Compound & Symmetry & Functional & Remark & Result \\
\hline
ZnIn2SnP4 & I-42m & MACE-MPA-0 (machine-learned potential) & - & stiffness matrix element C44 39.33 GPa; Poisson's ratio (Hill) 0.313; longitudinal wave speed cL in a polycrystal 4.897 km s⁻¹; polycrystalline transverse sound velocity 2.556 km s⁻¹; Debye temperature derived from elastic moduli 291.0 K \\
ZrTiAl6 & P-6m2 & PET-OMat-S (machine-learned potential) & - & stiffness matrix element C44 64.17 GPa; Poisson's ratio (Hill) 0.257; longitudinal wave speed cL in a polycrystal 6.803 km s⁻¹; polycrystalline transverse sound velocity 3.892 km s⁻¹; Debye temperature derived from elastic moduli 503.3 K \\
In2Rh & I4/mcm & MACE-MPA-0 (machine-learned potential) & - & stiffness matrix element C44 39.15 GPa; highest Γ-point phonon frequency of the simulation cell 189.8 cm⁻¹; Poisson's ratio (Hill) 0.264; longitudinal wave speed cL in a polycrystal 3.761 km s⁻¹; polycrystalline transverse sound velocity 2.129 km s⁻¹; Debye temperature derived from elastic moduli 256.8 K \\
GaHg2AgTe4 & I-42m & DFT-LDA & - & stiffness matrix element C44 23.68 GPa; highest Γ-point phonon frequency of the simulation cell 197.1 cm⁻¹; Poisson's ratio (Hill) 0.348; longitudinal wave speed cL in a polycrystal 3.177 km s⁻¹; polycrystalline transverse sound velocity 1.533 km s⁻¹; Debye temperature derived from elastic moduli 162.3 K \\
Sn4PdCo & P4/mmm & MACE-MPA-0 (machine-learned potential) & - & stiffness matrix element C44 21.73 GPa; Poisson's ratio (Hill) 0.343; longitudinal wave speed cL in a polycrystal 3.786 km s⁻¹; polycrystalline transverse sound velocity 1.851 km s⁻¹; Debye temperature derived from elastic moduli 221.6 K \\
AgMg2GaS4 & I-42m & PET-OMat-S (machine-learned potential) & - & stiffness matrix element C44 26.78 GPa; Poisson's ratio (Hill) 0.351; longitudinal wave speed cL in a polycrystal 5.010 km s⁻¹; polycrystalline transverse sound velocity 2.399 km s⁻¹; Debye temperature derived from elastic moduli 284.1 K \\
AgCuScNaCl6 & R3 & MACE-MPA-0 (machine-learned potential) & - & stiffness matrix element C44 7.64 GPa; highest Γ-point phonon frequency of the simulation cell 282.8 cm⁻¹; Poisson's ratio (Hill) 0.331; longitudinal wave speed cL in a polycrystal 3.504 km s⁻¹; polycrystalline transverse sound velocity 1.762 km s⁻¹; Debye temperature derived from elastic moduli 202.5 K \\
AlGa2In2As5 & R3m & PET-MAD-S 1.6 (machine-learned potential) & - & stiffness matrix element C44 29.36 GPa; Poisson's ratio (Hill) 0.272; Vickers hardness (empirical model) 4.908 GPa; longitudinal wave speed cL in a polycrystal 4.506 km s⁻¹; polycrystalline transverse sound velocity 2.523 km s⁻¹; Debye temperature derived from elastic moduli 285.7 K \\
Hg2GeSiAs4 & I-4 & GGA-PBEsol & - & stiffness matrix element C44 40.64 GPa; Poisson's ratio (Hill) 0.294; longitudinal wave speed cL in a polycrystal 3.921 km s⁻¹; polycrystalline transverse sound velocity 2.117 km s⁻¹; Debye temperature derived from elastic moduli 242.3 K \\
MoCa3O6 & R-3 & PET-OMat-S (machine-learned potential) & - & stiffness matrix element C44 44.51 GPa; Poisson's ratio (Hill) 0.301; longitudinal wave speed cL in a polycrystal 6.814 km s⁻¹; polycrystalline transverse sound velocity 3.637 km s⁻¹; Debye temperature derived from elastic moduli 499.6 K \\
AgMgAs & P4/nmm & PET-MAD-S 1.6 (machine-learned potential) & - & stiffness matrix element C44 27.54 GPa; Poisson's ratio (Hill) 0.323; longitudinal wave speed cL in a polycrystal 4.253 km s⁻¹; polycrystalline transverse sound velocity 2.174 km s⁻¹; Debye temperature derived from elastic moduli 272.1 K \\
RbTlSn2Cl6 & R3 & PET-OMAD-S (machine-learned potential) & - & stiffness matrix element C44 4.58 GPa; Poisson's ratio (Hill) 0.414; longitudinal wave speed cL in a polycrystal 2.001 km s⁻¹; polycrystalline transverse sound velocity 0.765 km s⁻¹; Debye temperature derived from elastic moduli 81.43 K \\
Pd2Ti3Hf & P4mm & PET-OMat-S (machine-learned potential) & - & stiffness matrix element C44 71.43 GPa; Poisson's ratio (Hill) 0.332; longitudinal wave speed cL in a polycrystal 4.782 km s⁻¹; polycrystalline transverse sound velocity 2.399 km s⁻¹; Debye temperature derived from elastic moduli 311.5 K \\
IrMo7 & I4/mmm & PET-OMat-S (machine-learned potential) & - & stiffness matrix element C44 99.74 GPa; Poisson's ratio (Hill) 0.333; longitudinal wave speed cL in a polycrystal 5.754 km s⁻¹; polycrystalline transverse sound velocity 2.881 km s⁻¹; Debye temperature derived from elastic moduli 384.6 K \\
Cu3Mg2Si & R-3m & MACE-MPA-0 (machine-learned potential) & - & stiffness matrix element C44 49.86 GPa; Poisson's ratio (Hill) 0.259; longitudinal wave speed cL in a polycrystal 5.756 km s⁻¹; polycrystalline transverse sound velocity 3.281 km s⁻¹; Debye temperature derived from elastic moduli 445.7 K \\
VPd7 & I4/mmm & MEAM (force field) & - & stiffness matrix element C44 80.98 GPa; Poisson's ratio (Hill) 0.374; longitudinal wave speed cL in a polycrystal 5.014 km s⁻¹; polycrystalline transverse sound velocity 2.246 km s⁻¹; Debye temperature derived from elastic moduli 308.6 K \\
CrGe2 & P6222 & SevenNet-l3i5 (machine-learned potential) & - & stiffness matrix element C44 50.78 GPa; Poisson's ratio (Hill) 0.335; longitudinal wave speed cL in a polycrystal 5.069 km s⁻¹; polycrystalline transverse sound velocity 2.524 km s⁻¹; Debye temperature derived from elastic moduli 346.4 K \\
Bi2Li3Cs3 & R-3m & MACE-MPA-0 (machine-learned potential) & - & stiffness matrix element C44 6.99 GPa; Poisson's ratio (Hill) 0.354; longitudinal wave speed cL in a polycrystal 2.003 km s⁻¹; polycrystalline transverse sound velocity 0.953 km s⁻¹; Debye temperature derived from elastic moduli 91.54 K \\
Hf2La2O5Se2 & I4/mmm & MACE-MPA-0 (machine-learned potential) & - & stiffness matrix element C44 36.15 GPa; Poisson's ratio (Hill) 0.286; longitudinal wave speed cL in a polycrystal 4.852 km s⁻¹; polycrystalline transverse sound velocity 2.657 km s⁻¹; Debye temperature derived from elastic moduli 331.3 K \\
CdCa2NSb & P4/mmm & PET-MAD-S 1.6 (machine-learned potential) & - & stiffness matrix element C44 50.98 GPa; Poisson's ratio (Hill) 0.222; longitudinal wave speed cL in a polycrystal 4.916 km s⁻¹; polycrystalline transverse sound velocity 2.939 km s⁻¹; Debye temperature derived from elastic moduli 348.5 K \\
HgZn4S3Se2 & R3m & PET-OMAD-S (machine-learned potential) & - & stiffness matrix element C44 22.82 GPa; Poisson's ratio (Hill) 0.322; longitudinal wave speed cL in a polycrystal 4.267 km s⁻¹; polycrystalline transverse sound velocity 2.186 km s⁻¹; Debye temperature derived from elastic moduli 262.0 K \\
Be2K2PAs & P-6m2 & PET-OMat-S (machine-learned potential) & - & stiffness matrix element C44 17.59 GPa; Poisson's ratio (Hill) 0.206; longitudinal wave speed cL in a polycrystal 5.677 km s⁻¹; polycrystalline transverse sound velocity 3.453 km s⁻¹; Debye temperature derived from elastic moduli 404.9 K \\
RbAgHfF6 & P312 & PET-MAD-S 1.6 (machine-learned potential) & - & stiffness matrix element C44 11.39 GPa; Poisson's ratio (Hill) 0.361; longitudinal wave speed cL in a polycrystal 2.782 km s⁻¹; polycrystalline transverse sound velocity 1.296 km s⁻¹; Debye temperature derived from elastic moduli 159.9 K \\
In2PSb & P3m1 & GGA-PBEsol & - & stiffness matrix element C44 19.50 GPa; Poisson's ratio (Hill) 0.306; Vickers hardness (empirical model) 3.468 GPa; longitudinal wave speed cL in a polycrystal 3.926 km s⁻¹; polycrystalline transverse sound velocity 2.076 km s⁻¹; Debye temperature derived from elastic moduli 222.9 K \\
Ti2ZrHfAs2 & I4mm & MACE-MPA-0 (machine-learned potential) & - & stiffness matrix element C44 81.72 GPa; Poisson's ratio (Hill) 0.288; longitudinal wave speed cL in a polycrystal 5.684 km s⁻¹; polycrystalline transverse sound velocity 3.103 km s⁻¹; Debye temperature derived from elastic moduli 398.1 K \\
ZnIn2SnN4 & I-4 & GGA-PBEsol & - & stiffness matrix element C44 87.95 GPa; Poisson's ratio (Hill) 0.318; longitudinal wave speed cL in a polycrystal 5.698 km s⁻¹; polycrystalline transverse sound velocity 2.943 km s⁻¹; Debye temperature derived from elastic moduli 403.1 K \\
Zn3Hg2CdTe6 & P3m1 & Stillinger-Weber (force field) & - & stiffness matrix element C44 15.22 GPa; Poisson's ratio (Hill) 0.330; longitudinal wave speed cL in a polycrystal 3.326 km s⁻¹; polycrystalline transverse sound velocity 1.675 km s⁻¹; Debye temperature derived from elastic moduli 178.1 K \\
Ga2AuZr & P4/mmm & PET-OMAD-S (machine-learned potential) & - & stiffness matrix element C44 56.72 GPa; Poisson's ratio (Hill) 0.329; longitudinal wave speed cL in a polycrystal 4.124 km s⁻¹; polycrystalline transverse sound velocity 2.081 km s⁻¹; Debye temperature derived from elastic moduli 269.7 K \\
AgZrSi & P-6m2 & PET-OMAD-S (machine-learned potential) & - & stiffness matrix element C44 84.58 GPa; Poisson's ratio (Hill) 0.300; longitudinal wave speed cL in a polycrystal 5.434 km s⁻¹; polycrystalline transverse sound velocity 2.903 km s⁻¹; Debye temperature derived from elastic moduli 374.2 K \\
TiMo3N4 & P-3m1 & HSE & - & stiffness matrix element C44 244.0 GPa; Poisson's ratio (Hill) 0.244; longitudinal wave speed cL in a polycrystal 8.985 km s⁻¹; polycrystalline transverse sound velocity 5.229 km s⁻¹; Debye temperature derived from elastic moduli 810.4 K \\
Au2LiSi & Fm-3m & HSE & - & stiffness matrix element C44 52.43 GPa; Poisson's ratio (Hill) 0.359 \\
GaCdIr2 & P4/mmm & MACE-MPA-0 (machine-learned potential) & doubtful: it relaxed to a cell whose proportions differ from the given one's by over 8% & stiffness matrix element C44 81.71 GPa; Poisson's ratio (Hill) 0.331; longitudinal wave speed cL in a polycrystal 4.091 km s⁻¹; polycrystalline transverse sound velocity 2.055 km s⁻¹; Debye temperature derived from elastic moduli 274.3 K \\